First-principles data

Formula & Space group & System & Theory & Remark & Result \\
\hline
FeSO$_{4}$F & C2/c & Sn$_{Fe}$ defect, 1/4 substitution & HLE16 & not the ground state & total magnetic moment per cell 14 μB; largest single-site spin moment (m$_{max}$) 4.045 μB \\
ordered Mo$_{0.375}$W$_{0.625}$N & C2/m & - & r2SCAN+D3(BJ)-ATM & - & density of states within about 0.4 eV of the Fermi energy 0.332 states/eV per atom \\
MgCd3SSe3 & Cm & (010) surface, 10.6 Å film & PBEsol+D3(BJ) & - & EA 4.3 eV \\
intermetallic Hf$_{4}$Fe & I4/m & (100) slab, thickness t = 7.7 Å & HISS & - & density of states within about 0.2 eV of the Fermi energy 0.521 states/eV per atom; spin polarization ratio near the Fermi energy 36.03 %; largest single-site spin moment (m$_{max}$) 2.177 μB \\
scandium silicide Sc$_{5}$Si$_{3}$ & P6$_{3}$/mcm & W$_{Sc}$ defect (15-fold site), 1/30 substitution & r2SCAN+SOC & doubtful: it includes the strain energy of another functional's geometry & substitution energy 2.0 eV \\
cadmium germanium diphosphide chalcopyrite & - & Ta$_{Ge}$ defect, 1/8 substitution & BEEF-vdW & - & computed E$_{LUMO}$ − E$_{HOMO}$ 0.000 eV \\
palladium diselenide & Pa-3 & - & MACE-MPA-0 (machine-learned potential) & - & shear modulus (VRH average) 24.68 GPa; polycrystalline Young's modulus (Hill) 66.03 GPa; elastic stiffness constant C$_{11}$ 98.96 GPa; elastic stiffness constant C$_{12}$ 52.46 GPa; elastic stiffness constant C$_{44}$ 25.67 GPa; Voigt-Reuss-Hill Poisson ratio ν$_{VRH}$ 0.338 \\
TlAsTe$_{2}$ & R-3m & - & SOGGA & - & atomic volume 29 Å³/atom \\